{"formula": "Cl in the Σ11 (332) symmetric grain boundary with a [11̄0] tilt axis in bcc Mo", "case": "1.07 solute atoms per nm²", "xc": "DFT (PBEsol)", "remark": "the same calculation in r2SCAN missed its lab check", "segregation energy at the most favorable segregation site, referenced to the lowest-energy bulk Mo site (negative means segregation is favorable) [eV]": -1.56}